DFT results

MoO2Br2 [Cc], electrons / HSE06 with spin–orbit coupling / Seebeck coefficient at 600 K (doping 1e+18 per cm³): -667 μV/K / Seebeck coefficient at 600 K (doping 1e+19 per cm³): -469 μV/K / Seebeck coefficient at 600 K (doping 1e+20 per cm³): -275 μV/K / Seebeck coefficient at 600 K (doping 1e+21 per cm³): -134 μV/K
Ba₂Sc₂B₄O₁₁ [#15], holes / HSE06 with spin–orbit coupling / Seebeck coefficient at 600 K (doping 1e+18 per cm³): 734 μV/K / Seebeck coefficient at 600 K (doping 1e+19 per cm³): 535 μV/K / Seebeck coefficient at 600 K (doping 1e+20 per cm³): 337 μV/K / Seebeck coefficient at 600 K (doping 1e+21 per cm³): 138 μV/K
coesite (SiO2) [C2/c], holes / HSE06 with spin–orbit coupling / Seebeck coefficient at 600 K (doping 1e+18 per cm³): 773 μV/K / Seebeck coefficient at 600 K (doping 1e+19 per cm³): 575 μV/K / Seebeck coefficient at 600 K (doping 1e+20 per cm³): 378 μV/K / Seebeck coefficient at 600 K (doping 1e+21 per cm³): 191 μV/K
PdZnBi₂O₆ [#146], free carriers (electrons) / HSE06 with spin–orbit coupling / Seebeck coefficient at 600 K (doping 1e+18 per cm³): -612 μV/K / Seebeck coefficient at 600 K (doping 1e+19 per cm³): -414 μV/K / Seebeck coefficient at 600 K (doping 1e+20 per cm³): -224 μV/K / Seebeck coefficient at 600 K (doping 1e+21 per cm³): -74 μV/K
BaSb₂F₁₂ [#2], free carriers (electrons) / r2SCAN with spin–orbit coupling / Seebeck coefficient at 600 K (doping 1e+18 per cm³): -555 μV/K / Seebeck coefficient at 600 K (doping 1e+19 per cm³): -358 μV/K / Seebeck coefficient at 600 K (doping 1e+20 per cm³): -173 μV/K / Seebeck coefficient at 600 K (doping 1e+21 per cm³): -42 μV/K
CdIn2S4 [Fd-3m], holes / r2SCAN with spin–orbit coupling / Seebeck coefficient at 600 K (doping 1e+18 per cm³): 797 μV/K / Seebeck coefficient at 600 K (doping 1e+19 per cm³): 599 μV/K / Seebeck coefficient at 600 K (doping 1e+20 per cm³): 401 μV/K / Seebeck coefficient at 600 K (doping 1e+21 per cm³): 204 μV/K
ZrPbS₃ [#62], free carriers (electrons) / r2SCAN with spin–orbit coupling / Seebeck coefficient at 600 K (doping 1e+18 per cm³): -695 μV/K / Seebeck coefficient at 600 K (doping 1e+19 per cm³): -497 μV/K / Seebeck coefficient at 600 K (doping 1e+20 per cm³): -300 μV/K / Seebeck coefficient at 600 K (doping 1e+21 per cm³): -111 μV/K
U₂Cs₂O₇ [#12], holes / HSE06 with spin–orbit coupling / Seebeck coefficient at 600 K (doping 1e+18 per cm³): 680 μV/K / Seebeck coefficient at 600 K (doping 1e+19 per cm³): 482 μV/K / Seebeck coefficient at 600 K (doping 1e+20 per cm³): 284 μV/K / Seebeck coefficient at 600 K (doping 1e+21 per cm³): 96 μV/K
SrRbCl₃ [#62], free carriers (electrons) / r2SCAN with spin–orbit coupling / Seebeck coefficient at 600 K (doping 1e+18 per cm³): -474 μV/K / Seebeck coefficient at 600 K (doping 1e+19 per cm³): -279 μV/K / Seebeck coefficient at 600 K (doping 1e+20 per cm³): -110 μV/K
PuBr3-type DyCl₃, holes / HSE / Seebeck coefficient at 600 K (doping 1e+18 per cm³): 669 μV/K / Seebeck coefficient at 600 K (doping 1e+19 per cm³): 471 μV/K / Seebeck coefficient at 600 K (doping 1e+20 per cm³): 277 μV/K / Seebeck coefficient at 600 K (doping 1e+21 per cm³): 112 μV/K
La₃TeO₉B [#173], free carriers (electrons) / r2SCAN with spin–orbit coupling / Seebeck coefficient at 600 K (doping 1e+18 per cm³): -634 μV/K / Seebeck coefficient at 600 K (doping 1e+19 per cm³): -436 μV/K / Seebeck coefficient at 600 K (doping 1e+20 per cm³): -245 μV/K / Seebeck coefficient at 600 K (doping 1e+21 per cm³): -89 μV/K
AgScCr2O8·2H2O [P-1], holes / r2SCAN with spin–orbit coupling (remark: The undoped crystal's own electrons and holes change the coefficient by 10 μV/K or more up to 10¹⁸ per cm³ at 900 K, and the second set's often at heavier doping and lower temperature too. Those values hang on the gap, and on giving electrons and holes the same relaxation time. r2SCAN usually makes a gap too narrow. HSE06 gives these bands a gap of 2.81 eV; The holes are so heavy that they may hop rather than move in bands, which the calculation assumes) / Seebeck coefficient at 600 K (doping 1e+18 per cm³): 760 μV/K / Seebeck coefficient at 600 K (doping 1e+19 per cm³): 562 μV/K / Seebeck coefficient at 600 K (doping 1e+20 per cm³): 363 μV/K / Seebeck coefficient at 600 K (doping 1e+21 per cm³): 161 μV/K
InNi₂Ti₂Sb [#122], holes / r2SCAN with spin–orbit coupling (remark: The undoped crystal's own electrons and holes change the coefficient by 10 μV/K or more up to 10¹⁹ per cm³ at 600 K and up to 10²⁰ at 900 K, and the second set's often at heavier doping and lower temperature too. Those values, of which some even have their sign reversed, hang on the gap, and on giving electrons and holes the same relaxation time. HSE06 gives these bands a gap of 0.60 eV) / Seebeck coefficient at 600 K (doping 1e+18 per cm³): -40 μV/K / Seebeck coefficient at 600 K (doping 1e+19 per cm³): 439 μV/K / Seebeck coefficient at 600 K (doping 1e+20 per cm³): 369 μV/K / Seebeck coefficient at 600 K (doping 1e+21 per cm³): 178 μV/K
ZrC₅H₅Br₃ [#2], holes / r2SCAN with spin–orbit coupling / Seebeck coefficient at 600 K (doping 1e+18 per cm³): 697 μV/K / Seebeck coefficient at 600 K (doping 1e+19 per cm³): 499 μV/K / Seebeck coefficient at 600 K (doping 1e+20 per cm³): 302 μV/K / Seebeck coefficient at 600 K (doping 1e+21 per cm³): 110 μV/K
ZnSb₂F₈ [#12], free carriers (electrons) / r2SCAN with spin–orbit coupling / Seebeck coefficient at 600 K (doping 1e+18 per cm³): -712 μV/K / Seebeck coefficient at 600 K (doping 1e+19 per cm³): -514 μV/K / Seebeck coefficient at 600 K (doping 1e+20 per cm³): -319 μV/K / Seebeck coefficient at 600 K (doping 1e+21 per cm³): -144 μV/K
BaBiO₄B [#62], free carriers (electrons) / r2SCAN with spin–orbit coupling / Seebeck coefficient at 600 K (doping 1e+18 per cm³): -713 μV/K / Seebeck coefficient at 600 K (doping 1e+19 per cm³): -515 μV/K / Seebeck coefficient at 600 K (doping 1e+20 per cm³): -322 μV/K / Seebeck coefficient at 600 K (doping 1e+21 per cm³): -153 μV/K